| Crystal | Case | Functional | Remark | Result |
|---|---|---|---|---|
| amorphous InGaZnO4 of low density (5.53 g/cm³) | O atom (neighbours Ga at 1.90 Å (which has 5 O), In at 2.25 Å (6 O), In at 2.25 Å (6 O), In at 2.32 Å (5 O)), defect-free, quenched sample 1, 1 eV broadening, energy scale calibrated to ZnO's measured peak | r2SCAN with half a core hole | not checked against measurements; a learned potential made the glass | O K-edge absorption cross section at the 1st of 3 peaks 1.01 Mb; O K-edge absorption cross section at the 2nd of 3 peaks 0.88 Mb; O K-edge XAS peak height (absolute cross section, 3rd of 3 peaks) 0.59 Mb |
| a-InGaZnO (In:Ga:Zn = 2:1:1) | O atom (neighbours Ga at 1.89 Å (which has 5 O), Ga at 1.94 Å (5 O), In at 2.05 Å (6 O)), melt-quench model no. 4, without defects, 1 eV smearing, energy calibration from the experimental ZnO peak position | r2SCAN with a full core hole | not checked against measurements; a learned potential made the glass | O K-edge absorption cross section at the 1st of 3 peaks 0.88 Mb; O K-edge absorption cross section at the 2nd of 3 peaks 0.90 Mb; O K-edge XAS peak height (absolute cross section, 3rd of 3 peaks) 0.47 Mb |
| amorphous Ga2O3 | O atom (neighbours Ga at 1.85 Å (which has 4 O), Ga at 1.89 Å (5 O), Ga at 2.04 Å (5 O); 2.37 Å from the defect) at an O vacancy (charge +2; the missing O was bonded to 3 Ga; nearest metals Ga at 2.1 Å, Ga at 2.1 Å, Ga at 2.3 Å, Ga at 2.7 Å and Ga at 3.1 Å), 1 eV broadening, energy scale calibrated to ZnO's measured peak | r2SCAN with half a core hole | not checked against measurements; a learned potential made the glass | O K-edge absorption cross section at the 1st of 2 peaks 1.18 Mb; O K-edge absorption cross section at the 2nd of 2 peaks 0.98 Mb |
| a-InGaZnO (In:Ga:Zn = 1:1:2) | O atom (neighbours Zn at 1.83 Å (which has 3 O), Ga at 1.85 Å (4 O), Zn at 1.95 Å (5 O); 3.48 Å from the defect) at an O vacancy (charge +2; the missing O was bonded to 1 Ga and 2 Zn; nearest metals Zn at 2.4 Å, Zn at 2.5 Å, Ga at 3.0 Å, Zn at 3.6 Å and Zn at 3.6 Å), broadening = 1 eV, energy calibrated to expt. ZnO peak | LAK with a full core hole on r2SCAN geometries | not checked against measurements; a learned potential made the glass | O K-edge absorption cross section at the 1st of 4 peaks 0.90 Mb; O K-edge absorption cross section at the 2nd of 4 peaks 0.90 Mb; O K-edge XAS peak height (absolute cross section, 3rd of 4 peaks) 0.44 Mb; O K-edge absorption cross section at the 4th of 4 peaks 0.42 Mb |
| a-InGaZnO (In:Ga:Zn = 4:2:3) | O atom (neighbours Ga at 1.89 Å (which has 4 O), Ga at 1.92 Å (5 O), In at 2.29 Å (5 O), In at 2.30 Å (6 O)), melt-quench model no. 1, without defects, 1 eV smearing, energy calibration from the experimental ZnO peak position | LAK with a full core hole on r2SCAN geometries | not checked against measurements; a learned potential made the glass | O K-edge absorption cross section at the 1st of 3 peaks 1.25 Mb; O K-edge absorption cross section at the 2nd of 3 peaks 0.77 Mb; O K-edge XAS peak height (absolute cross section, 3rd of 3 peaks) 0.64 Mb |
| a-InGaZnO (In:Ga:Zn = 1:1:4) | O atom (neighbours Ga at 1.92 Å (which has 4 O), Ga at 1.98 Å (4 O), Zn at 2.06 Å (4 O), Zn at 2.09 Å (4 O); 1.46 Å from the defect) at an O vacancy (charge +2; the missing O was bonded to 1 In, 1 Ga and 2 Zn; nearest metals Zn at 1.7 Å, Zn at 2.1 Å, Ga at 2.3 Å, In at 2.7 Å and Zn at 3.1 Å), broadening = 1 eV, energy calibrated to expt. ZnO peak | r2SCAN with half a core hole | not checked against measurements; a learned potential made the glass | cross-section at the top of the only O K-edge NEXAFS peak 1.53 Mb |
| a-InGaZnO (In:Ga:Zn = 3:1:2) | O atom (neighbours Zn at 1.96 Å (which has 5 O), In at 2.05 Å (5 O), In at 2.07 Å (5 O)), melt-quench model no. 4, without defects, 1 eV smearing, energy calibration from the experimental ZnO peak position | LAK with a full core hole on r2SCAN geometries | not checked against measurements; a learned potential made the glass | O K-edge absorption cross section at the 1st of 4 peaks 0.62 Mb; O K-edge absorption cross section at the 2nd of 4 peaks 0.83 Mb; O K-edge XAS peak height (absolute cross section, 3rd of 4 peaks) 0.62 Mb; O K-edge absorption cross section at the 4th of 4 peaks 0.43 Mb |
| a-InGaZnO (In:Ga:Zn = 2:2:1) | O atom (neighbours Ga at 1.80 Å (which has 4 O), Zn at 2.06 Å (5 O), In at 2.09 Å (6 O)), melt-quench model no. 4, without defects, 1 eV smearing, energy calibration from the experimental ZnO peak position | r2SCAN with half a core hole | not checked against measurements; a learned potential made the glass | O K-edge absorption cross section at the 1st of 3 peaks 1.03 Mb; O K-edge absorption cross section at the 2nd of 3 peaks 1.21 Mb; O K-edge XAS peak height (absolute cross section, 3rd of 3 peaks) 0.52 Mb |
| amorphous indium-zinc oxide (1:3 In:Zn) | O atom (neighbours Zn at 1.94 Å (which has 4 O), Zn at 2.02 Å (5 O), Zn at 2.03 Å (4 O), Zn at 2.07 Å (4 O)), melt-quench model no. 2, without defects, 1 eV smearing, energy calibration from the experimental ZnO peak position | r2SCAN with a full core hole | not checked against measurements; a learned potential made the glass | O K-edge absorption cross section at the 1st of 3 peaks 1.35 Mb; O K-edge absorption cross section at the 2nd of 3 peaks 0.43 Mb; O K-edge XAS peak height (absolute cross section, 3rd of 3 peaks) 0.49 Mb |
| amorphous In₂O₃ | O atom (neighbours In at 2.02 Å (which has 5 O), In at 2.03 Å (6 O), In at 2.06 Å (5 O)), melt-quench model no. 2, without defects, 1 eV smearing, energy calibration from the experimental ZnO peak position | r2SCAN with half a core hole | not checked against measurements; a learned potential made the glass | O K-edge absorption cross section at the 1st of 3 peaks 0.99 Mb; O K-edge absorption cross section at the 2nd of 3 peaks 0.93 Mb; O K-edge XAS peak height (absolute cross section, 3rd of 3 peaks) 0.49 Mb |
| a-InGaZnO (In:Ga:Zn = 3:1:1) | mean spectrum of 8 random O atoms, melt-quench model no. 1, without defects, 1 eV smearing, energy calibration from the experimental ZnO peak position | r2SCAN with a full core hole | not checked against measurements; a learned potential made the glass | O K-edge absorption cross section at the 1st of 2 peaks 0.91 Mb; O K-edge absorption cross section at the 2nd of 2 peaks 0.35 Mb |
| amorphous indium-gallium oxide (3:1 In:Ga) | O atom (neighbours In at 2.04 Å (which has 6 O), In at 2.10 Å (6 O), In at 2.11 Å (6 O)), melt-quench model no. 3, without defects, 1 eV smearing, energy calibration from the experimental ZnO peak position | r2SCAN with half a core hole | not checked against measurements; a learned potential made the glass | O K-edge absorption cross section at the 1st of 4 peaks 0.82 Mb; O K-edge absorption cross section at the 2nd of 4 peaks 0.71 Mb; O K-edge XAS peak height (absolute cross section, 3rd of 4 peaks) 0.81 Mb; O K-edge absorption cross section at the 4th of 4 peaks 0.69 Mb |